Calculated properties

bare (10-10) face of GaN, surface Ga atom (bonded to 3 N, and to Cl of the adsorbate; level with the adsorbate-free surface's top heavy atom; one of 2 alike) beside intact adsorbed AlCl3, at a coverage of 1.01/nm²
functional: r2SCAN ΔSCF on r2SCAN+rVV10 geometries
remark: its lab check passed, but had no case like this; at best metastable, as a reacted form is lower
Ga 2p3/2 binding energy shift relative to the substrate peak: 0.31 eV
ΔBE_initial(Ga 2p3/2) vs. substrate peak: 0.17 eV
final-state component of the Ga 2p3/2 CLS (referenced to the substrate line): 0.14 eV